Task: estimate the HSE06@PBE result for a (100)-oriented As2 Na2 Pd1 surface (space group Cmcm) (film 12.0 angstroms in thickness).
Answer: calculated energy gap 1.08 eV